First-principles data

CsKBiF6 [P3m1, #156] | r2SCAN meta-GGA (remark: doubtful: the cell and its end members may not have kept one structure) | alloy formation enthalpy from the P-3m1 parent compounds Cs2BiF6 and K2BiF6: 13.08 meV atom⁻¹